Calculated properties

PdAl2 (space group Fm-3m), Pd 3d XPS peak, reference: palladium, in space group 225 | DFT-r2SCAN | binding energy below the Fermi energy: 337.36 eV | core-level shift: 2.28 eV | initial-state contribution to the binding energy shift: 1.50 eV | screening contribution to the core-level shift: 0.78 eV
Pt3In7 (space group Im-3m), Pt 4f XPS peak, reference: platinum, in space group 225 | DFT-r2SCAN | binding energy below the Fermi energy: 71.93 eV | core-level shift: 0.86 eV | initial-state contribution to the binding energy shift: 0.12 eV | screening contribution to the core-level shift: 0.74 eV
WTe2 (space group Pmn21), W 4f XPS peak, reference: tungsten, in space group 229 | DFT-r2SCAN | binding energy below the Fermi energy: 31.39 eV | core-level shift: -0.01 eV | initial-state contribution to the binding energy shift: 0.13 eV | screening contribution to the core-level shift: -0.15 eV
NbGe2 (space group P6222), Ge 3d XPS peak, reference: germanium, in space group 227 | DFT-r2SCAN | binding energy below the Fermi energy: 28.95 eV | core-level shift: -0.41 eV | initial-state contribution to the binding energy shift: -0.06 eV | screening contribution to the core-level shift: -0.34 eV
B2 RuAl (space group Pm-3m), Al 2p3/2 core level | DFT-HSE06 | binding energy below the Fermi energy: 71.51 eV
LaPdGa6 (space group P4/mmm), La 3d5/2 XPS peak | DFT-HSE06 | binding energy below the Fermi energy: 826.81 eV
Nb3Ni2Si (space group Fd-3m), Ni 2p XPS peak, reference: NiAl, in space group 221 | DFT-r2SCAN | binding energy below the Fermi energy: 852.84 eV | core-level shift: 0.04 eV | initial-state contribution to the binding energy shift: 0.31 eV | screening contribution to the core-level shift: -0.27 eV
Nb2C (space group P-3m1), Nb 3d XPS peak, reference: niobium, in space group 229 | DFT-r2SCAN | binding energy below the Fermi energy: 203.25 eV | core-level shift: 0.95 eV | initial-state contribution to the binding energy shift: 0.80 eV | screening contribution to the core-level shift: 0.15 eV